otherwise hydrogen-terminated Ge(001) 2x1 surface, reaction PCl3(g) → PCl2* + Cl* (dissociative adsorption) at the two atoms of one dimer (bare Ge and bare Ge), 2.56 nm² simulation cell; transition-state theory on r²SCAN+rVV10 (remark: this method missed its lab check on barriers; a higher saddle may lie on the way); log10 of the rate of crossing the barrier in s⁻¹ (from the gas at 1 Torr, per free site, 300 °C): 2.8; log10 of the rate of crossing the barrier in s⁻¹ (from the gas at 1 Torr, per free site, 400 °C): 2.6; log10 of the rate of crossing the barrier in s⁻¹ (from the gas at 1 Torr, per free site, 500 °C): 2.4; log10 of the rate constant of crossing the barrier in s⁻¹ (from the adsorbed state, 300 °C): 7.3; log10 of the rate constant of crossing the barrier in s⁻¹ (from the adsorbed state, 400 °C): 8.1; log10 of the rate constant of crossing the barrier in s⁻¹ (from the adsorbed state, 500 °C): 8.7